First-principles data

Q: What does rSCAN give for V_Si^0 (next to 5 Si and 5 W) in W3Ge2Si4 (space group Fmm2, #42) (27 atoms per supercell, pure elements as reference) (remark: doubtful: it includes the strain energy of another functional's geometry)?
A: The E_form is 2.48 eV.

Q: What does MACE-MPA-0 (machine-learned potential) give for a neutral Si-on-Ni antisite in PdNiSi (space group P31m) (27-atom cell, from the pure elements)?
A: The E_form is 2.14 eV.

Q: What does GGA-PBE give for a neutral O vacancy (next to 3 Ga) in In2GaAlO6 (space group P-6m2) (30-atom cell, from the pure elements) (remark: doubtful: it includes the strain energy of another functional's geometry)?
A: The E_form is 3.88 eV.

Q: What does PET-OMat-S (machine-learned potential) give for V_Cd^0 (site 2 of 3) in Cd3Zn3S5Se (space group P3m1, #156) (36 atoms per supercell, pure elements as reference)?
A: The E_form is 3.41 eV.

Task: estimate the MACE-MPA-0 (machine-learned potential) result for Ga_P^0 in GaAlNP (space group Pmm2, #25) (32 atoms per supercell, pure elements as reference).
Answer: E_form 1.46 eV

Task: estimate the optB88-vdW result for Cu_i^0 in intermetallic PtCuAl4 (space group R-3m, #166) (24 atoms per supercell, pure elements as reference) (remark: doubtful: it includes the strain energy of another functional's geometry).
Answer: E_form 0.13 eV

Task: estimate the PBE+D3(BJ) result for V_Ti^0 (next to 6 S) in TiSSe (space group P-3m1, #164) (24 atoms per supercell, pure elements as reference).
Answer: E_form 7.34 eV

Q: What does AM05 give for V_P^0 in KSbP2S7 (space group C2, #5) (33 atoms per supercell, pure elements as reference) (remark: doubtful: it includes the strain energy of another functional's geometry)?
A: The E_form is 2.11 eV.

Q: What does r2SCAN+D3(BJ) give for V_Ag^0 (site 2 of 2) in silver aluminum gallium telluride Ag2AlGaTe4 (space group I-4, #82) (32 atoms per supercell, pure elements as reference) (remark: doubtful: it includes the strain energy of another functional's geometry)?
A: The E_form is 0.90 eV.

Q: What does GGA-PBEsol give for V_Sc^0 (site 1 of 2) in yttrium scandium nitride Y2Sc3N5 (space group C2/m, #12) (30 atoms per supercell, pure elements as reference)?
A: The E_form is 9.04 eV.

Q: What does GGA-PBEsol give for B_P^0 in B12AsP (space group R3m, #160) (56 atoms per supercell, pure elements as reference)?
A: The E_form is 4.34 eV.

Task: estimate the LDA result for V_Sb^0 in Al3AsSb2 (space group Imm2, #44) (30 atoms per supercell, pure elements as reference).
Answer: E_form 3.35 eV

Q: What does optB88-vdW give for H_i^0 in intermetallic ThAu (space group Cmcm, #63) ((001) biaxial strain ε = +1.5%, 24-atom cell, Au-rich limit) (remark: doubtful: it includes the strain energy of another functional's geometry)?
A: The E_form is -0.81 eV.

Q: What does SCAN give for Al_In^0 in CuAu-ordered In0.5Al0.5As (space group P-4m2, #115) (32 atoms per supercell, pure elements as reference) (remark: doubtful: it includes the strain energy of another functional's geometry)?
A: The E_form is -0.54 eV.

Q: What does SCAN give for V_Mg^0 in PbMg2S3O12 (space group P63/m, #176) (36 atoms per supercell, pure elements as reference) (remark: doubtful: it includes the strain energy of another functional's geometry)?
A: The E_form is 9.17 eV.

Q: What does MACE-MPA-0 (machine-learned potential) give for V_Rb^0 in rubidium potassium tin oxide RbKSn2O3 (space group R-3m, #166) (28-atom supercell, +1% in-plane biaxial strain, (0001)-oriented in the ordered crystal's frame, pure-element reservoirs)?
A: The E_form is 1.68 eV.